First-principles data

With DFT-r2SCAN, we obtain for a (013)-oriented surface of MoPt2-type VPt2 a specific surface energy of 2.07 J/m2.
Calculations on Ca3HfV12O32 (space group #12) with r2SCAN+U yield a mass per unit volume of 3.75 g/cm3 and a ΔE vs. competing phases of 29 meV/atom.
Calculations on Mg4Ga2N (space group #141) with DFT-r2SCAN yield a shear modulus G of 62 GPa and a Young's modulus (Y) of 146 GPa.
With derived from the study of a defect (r2SCAN, against HSE06's band edges), and from the study of self-trapping (r2SCAN, with the carrier's self-interaction removed), we obtain for a H interstitial in Na3B5O8S (space group #14) an energy cost of replacing a hole with a proton of 0.25 eV.
Calculations on Cu2MgSnSe4 (space group #31) with DFT-r2SCAN yield a r2SCAN electronic dielectric constant of 9.81.
With DFT-r2SCAN, we obtain for FeCo (space group #227) a mass per unit volume of 8.40 g/cm3, a ΔE vs. competing phases of 120 meV/atom, a cohesive energy per atom of 4.79 eV per atom and a density of states at the Fermi energy of 0.64 per eV per atom. When FeCo (wairauite, Pm-3m) is measured, the density is 8.23 g/cm³ (calculated from X-ray cell).
Calculations on BaSrMgSi2O7 (space group #4) with DFT-r2SCAN yield an average volume per atom of 14.5 Å^3/atom.
Calculations on MgPd2Ag (space group #139) with DFT-r2SCAN yield a bulk modulus B of 124 GPa.